First-principles data

## gas-phase abstraction Pt(MeCp)(CH3)3 + H → Pt(MeCp)(CH2)(CH3)2 + H2
ωB97X-D3(BJ) results
Hirshfeld charge on the Pt in the first product: 0.49 e
H-H distance (new bond in the second product): 0.76 Å
H-H Mayer bond order (new bond in the second product): 1.00